Task: estimate the r²SCAN result for monoclinic AlBiS₂ [P2/c].
Answer: mean atomic volume 22.1 Å³/atom

Q: What does PET-OMat-S (machine-learned potential) give for monoclinic Fe₃Co₄Pd [Pm] ((001)-plane biaxial strain: +0.75%)?
A: The mean atomic volume is 12.0 Å³/atom.

Task: estimate the r²SCAN result for defect chalcopyrite mercury gallium selenide.
Answer: mean atomic volume 26.2 Å³/atom

Q: What does r²SCAN give for orthorhombic Hf₂Pt₃Ru₃ [Pmmm]?
A: The mean atomic volume is 15.5 Å³/atom.

Task: estimate the DFT-LDA result for tetragonal Sc₂Ni₉Ga [P4/mmm] (remark: doubtful).
Answer: mean atomic volume 11.4 Å³/atom

Q: What does r²SCAN give for trigonal La₆TiNbBi₁₀ [P3̄1m]?
A: The mean atomic volume is 30.0 Å³/atom.

Q: What does r²SCAN give for La4Y2Si3Se3 [C2/m]?
A: The mean atomic volume is 28.3 Å³/atom.

Task: estimate the GGA-PBEsol result for triclinic Mg₃HgZn₂S₆ [P1] (ordered Cm structure with 33% unlike-atom pairs).
Answer: mean atomic volume 21.8 Å³/atom